Calculated properties

compound & symmetry & case & theory & superconducting temperature with 0.05 holes per atom [K] & superconducting temperature by anisotropic theory with 0.05 holes per atom [K] & electron-phonon coupling λ with 0.05 holes per atom & logarithmic mean energy of the phonons that couple with 0.05 holes per atom [meV] \\
\hline
CaGeTe2 & Pm & carriers: holes, per-atom: 0.05 & GGA-PBEsol & 4.3 & 4.5 & 1.22 & 3.9 \\
chalcopyrite MgSnP2 & - & carriers: holes, per-atom: 0.05 & GGA-PBEsol & 0.0 & 0.0 & 0.29 & 12.9 \\
In2SnSe & I-42d & carriers: holes, per-atom: 0.05 & GGA-PBEsol & 3.6 & 3.7 & 0.81 & 7.1 \\